trigonal CaTi8S16 [P-3m1]
functional: r2SCAN+rVV10
cell volume per atom: 20.2 Å3/atom

trigonal AcGaRuO6 [P-31c]
functional: DFT (r2SCAN)
cell volume per atom: 13.7 Å3/atom

Sr3Cu11 [Immm]
functional: DFT (r2SCAN)
cell volume per atom: 18.0 Å3/atom

CaAu2Br8 [I422]
functional: r2SCAN+rVV10
cell volume per atom: 29.6 Å3/atom

tetragonal Cs2NbOF5 [I4mm]
functional: DFT (r2SCAN)
cell volume per atom: 21.6 Å3/atom

K2Mn2C12O12·2H2O [P21/c]
functional: r2SCAN+rVV10
cell volume per atom: 10.9 Å3/atom

hexagonal BaCo2In9 [P6/mmm]
functional: DFT (r2SCAN)
cell volume per atom: 23.5 Å3/atom

tetragonal CsSrBr2Cl [P4/mmm]
functional: r2SCAN+rVV10
cell volume per atom: 39.4 Å3/atom